niobium–thallium neutral-atom pair in isolation, state: lowest found, energy reference: free atoms
functional: scalar-relativistic CCSD(T)
remark: not checked against measurements; lacks spin-orbit coupling, which matters here
interaction energy at a separation of 1.8 Å: 11.06 eV
interaction energy at a separation of 2 Å: 4.183 eV
interaction energy at a separation of 2.2 Å: 0.696 eV
interaction energy at a separation of 2.4 Å: -0.870 eV
interaction energy at a separation of 2.6 Å: -1.463 eV

aluminum–osmium neutral-atom pair in isolation, state: lowest found, energy reference: free atoms
functional: scalar-relativistic PBE0
remark: not checked against measurements; lacks spin-orbit coupling, which matters here
interaction energy at a separation of 0.9 Å: 177.6 eV
interaction energy at a separation of 1 Å: 111.3 eV
interaction energy at a separation of 1.1 Å: 70.08 eV
interaction energy at a separation of 1.2 Å: 44.64 eV
interaction energy at a separation of 1.3 Å: 28.76 eV
interaction energy at a separation of 1.4 Å: 18.03 eV

chlorine–lanthanum neutral-atom pair in isolation, state: lowest found, energy reference: free atoms
functional: scalar-relativistic Hartree-Fock
remark: not checked against measurements
interaction energy at a separation of 2 Å: 0.014 eV
interaction energy at a separation of 2.2 Å: -2.669 eV

tantalum–platinum neutral-atom pair in isolation, state: lowest found, energy reference: free atoms
functional: scalar-relativistic LDA
remark: not checked against measurements
interaction energy at a separation of 0.45 Å: 7494.3 eV
interaction energy at a separation of 0.5 Å: 5268.2 eV
interaction energy at a separation of 0.6 Å: 2657.6 eV
interaction energy at a separation of 0.7 Å: 1446.6 eV
interaction energy at a separation of 0.8 Å: 821.3 eV
interaction energy at a separation of 0.9 Å: 478.9 eV

hydrogen–gallium neutral-atom pair in isolation, state: lowest found, energy reference: free atoms
functional: scalar-relativistic MP2
remark: not checked against measurements
interaction energy at a separation of 0.05 Å: 6095.1 eV
interaction energy at a separation of 0.07 Å: 3831.0 eV
interaction energy at a separation of 0.1 Å: 2254.2 eV
interaction energy at a separation of 0.125 Å: 1580.8 eV
interaction energy at a separation of 0.15 Å: 1160.1 eV
interaction energy at a separation of 0.2 Å: 672.8 eV

an isolated pair of neutral F and Rh atoms, lowest electronic state found, relative to the separate atoms
functional: scalar-relativistic r2SCAN
remark: not checked against measurements
interaction energy at a separation of 0.2 Å: 7652.7 eV
interaction energy at a separation of 0.25 Å: 4742.4 eV
interaction energy at a separation of 0.3 Å: 3084.5 eV
interaction energy at a separation of 0.35 Å: 2104.9 eV
interaction energy at a separation of 0.4 Å: 1497.8 eV
interaction energy at a separation of 0.45 Å: 1095.3 eV

nitrogen–vanadium neutral-atom pair in isolation, state: lowest found, energy reference: free atoms
functional: scalar-relativistic MP2
remark: not checked against measurements
interaction energy at a separation of 0.35 Å: 980.0 eV
interaction energy at a separation of 0.4 Å: 708.6 eV
interaction energy at a separation of 0.45 Å: 523.4 eV
interaction energy at a separation of 0.5 Å: 386.4 eV
interaction energy at a separation of 0.6 Å: 207.7 eV
interaction energy at a separation of 0.7 Å: 110.1 eV

aluminum–cesium neutral-atom pair in isolation, state: lowest found, energy reference: free atoms
functional: scalar-relativistic CCSD(T)
remark: not checked against measurements
interaction energy at a separation of 2.2 Å: 2.576 eV
interaction energy at a separation of 2.4 Å: 1.187 eV
interaction energy at a separation of 2.6 Å: 0.396 eV
interaction energy at a separation of 2.8 Å: -0.037 eV